Task: estimate the rev-vdW-DF2 result for the band of the O-H stretch of weakly hydrogen-bonded OH bonded to Si (one mode per cell) at the reacting site before the step O-HfCl3* + tBuOH → O-HfCl2(OtBu)* + HCl (earlier: HfCl4 binds at O-H and loses Cl as HCl) on alpha-cristobalite SiO2 (101) surface carrying 4.9 × 10¹⁴ single silanols/cm² (1.6 nm² cell) (remark: not checked against measurements).
Answer: infrared intensity I⊥ (per cell, field perpendicular to the surface plane) 1.9 km/mol